baddeleyite-type HfO2, pair made of Nb substituting for Hf and F at an interstitial site, charge -2, spin 1, about C1 symmetry, nucleus: Hf with 7 O at 2.00 to 2.32 Å, 3.8 Å from the atom with the most spin by HSE (remark: hardly checked against measurements for such a metal; the isotropic part lacks core polarization) => isotropic ¹⁷⁷Hf hyperfine coupling a 4.89 MHz, axial ¹⁷⁷Hf hyperfine coupling b (A∥ = a + 2b) 0.32 MHz